Simulation summary

With DFT-r2SCAN, we obtain for an interstitial P atom (P_i) in orthorhombic Si2Ti [Fddd] (another low site, P takes a site of Si and pushes that atom out, P next to 3 Si and 4 Ti, host Si displaced off the lattice sites, 0.44 Å from the nearest ideal Si site) a shortest P-Si distance of 2.19 Å and a shortest P-Ti distance of 2.41 Å.